Calculated properties

[DFT-r2SCAN] intermetallic Ti₂TaMo₂ (#166), species: F2, start: crystal: −ΔE_rxn for F₂ uptake = 9.89 eV per molecule, first-step F₂ uptake by mass = 7.1 %